A hydroxyl's O at interstitial H (charge -1; with two electrons trapped on metals) in a-Ga-Zn-O (cation ratio Ga:Zn = 2:1) was studied in r2SCAN ΔSCF (remark: a learned potential made the glass; some sites may ionize in a larger cell; some sites aren't minima in HSE06; most sites include a lasting rearrangement of the glass), where its scatter (1σ) of the core-level O 1s binding-energy shift (over 34 sites) equals 0.50 eV.
Within r2SCAN ΔSCF, the O atom (of those within 4 Å) whose 1s level changes most at an O vacancy holding one H (charge -1; with two electrons trapped on metals) in amorphous InGaZnO₄ (remark: not checked against measurements; a learned potential made the glass; most sites may ionize in a larger cell; some sites aren't minima in HSE06; some sites include a lasting rearrangement of the glass; most sites are probably less stable than at charge +1) is found to have a scatter (1σ) of the core-level O 1s binding-energy shift (over 66 sites) of 0.46 eV.